Simulation summary

Calculations on EuFe4P2 (P42/mnm) with PBE+U yield a highest spin magnetic moment among all atomic sites of 6.650 μ_B.

With optB88-vdW, we obtain for Ti5Nb (Pmmm) (-2.4% biaxial strain in the (010) plane) a volume per atom of 17.2 A^3/atom.

Calculations on MgS (P63mc, hexagonal) (-1% uniaxial strain along [1-100]) with PBE yield a calculated minimum direct energy gap of 3.386 eV.

With PBE+U, we obtain for Ba2SrTi3O9 (Cmmm) a calculated energy gap of 2.20 eV.